First-principles data

Within r2SCAN shifted to the HSE06 gap, hexagonal AuNa5P2 (#194) is found to have a computed onset above band gap of 0.73 eV, an onset of direct absorption at 10 per μm of 2.20 eV, a direct absorption at 589 nm of 4.9 per μm and an efficiency of an ideal solar cell 0.5 μm thick by direct absorption of 15.5 %.

monoclinic NpCaNa2Se4 (#10) was studied in r2SCAN+rVV10 shifted to the HSE06 gap, where its computed onset above band gap equals 0.38 eV, its onset of direct absorption at 10 per μm equals 2.93 eV, its direct absorption at 589 nm equals 0.00 per μm and its efficiency of an ideal solar cell 0.5 μm thick by direct absorption equals 12.5 %.

Within r2SCAN+rVV10 shifted to the HSE06 gap, monoclinic RhTeAt (#12) is found to have a computed onset above band gap of 0.37 eV, an onset of direct absorption at 10 per μm of 1.30 eV, a direct absorption at 589 nm of 49 per μm and an efficiency of an ideal solar cell 0.5 μm thick by direct absorption of 10.3 %.

Within r2SCAN+rVV10 shifted to the HSE06 gap, monoclinic SnAgLaSe3 (#11) is found to have a computed onset above band gap of 0.41 eV, an onset of direct absorption at 10 per μm of 2.54 eV, a direct absorption at 589 nm of 2.2 per μm and an efficiency of an ideal solar cell 0.5 μm thick by direct absorption of 17.0 %.

Na3Cr2SbS6 (C2/m) was studied in r2SCAN shifted to the HSE06 gap, where its computed onset above band gap equals 0.14 eV, its onset of direct absorption at 10 per μm equals 3.04 eV, its direct absorption at 589 nm equals 4.0 per μm and its efficiency of an ideal solar cell 0.5 μm thick by direct absorption equals 22.5 %.

Within r2SCAN+rVV10 shifted to the HSE06 gap, tetragonal In3Cu3SiSe8 (#81) is found to have a computed onset above band gap of 0.03 eV, an onset of direct absorption at 10 per μm of 2.44 eV, a direct absorption at 589 nm of 6.4 per μm and an efficiency of an ideal solar cell 0.5 μm thick by direct absorption of 31.4 %.

monoclinic PaNaK2Br8 (#10) was studied in r2SCAN+rVV10 shifted to the HSE06 gap, where its computed onset above band gap equals 0.27 eV, its onset of direct absorption at 10 per μm equals 3.87 eV, its direct absorption at 589 nm equals 0.00 per μm and its efficiency of an ideal solar cell 0.5 μm thick by direct absorption equals 9.1 %.

Within r2SCAN+rVV10 shifted to the HSE06 gap, Mg2Cd2TeSe3 (C2) is found to have a computed onset above band gap of 0.06 eV, an onset of direct absorption at 10 per μm of 3.65 eV, a direct absorption at 589 nm of 0.00 per μm and an efficiency of an ideal solar cell 0.5 μm thick by direct absorption of 13.2 %.